When Ni incorporated on the B sublattice (NiB) in zinc-blende BAs (charge +1) is calculated with DFT-r2SCAN (remark: rough, as its electronic state depends on the k-points), the distance from Ni to As (the 2 nearest As) is 2.18 Å, the stretching force constant between Ni and As (the 2 nearest As) is 11.9 eV/Å², the distance from Ni to As (the 3rd to 4th nearest As) is 2.24 Å and the stretching force constant between Ni and As (the 3rd to 4th nearest As) is 8.4 eV/Å².
When Ni on Ga's site in zinc-blende GaAs [F-43m] (neutral, 3 unpaired electrons) is calculated with DFT-HSE06 (remark: from a small supercell, whose images affect the defect strongly), the distance from Ni to As (the nearest As) is 2.38 Å, the stretching force constant between Ni and As (the nearest As) is 5.5 eV/Å², the distance from Ni to As (the 2nd to 4th nearest As) is 2.38 Å and the stretching force constant between Ni and As (the 2nd to 4th nearest As) is 4.6 eV/Å².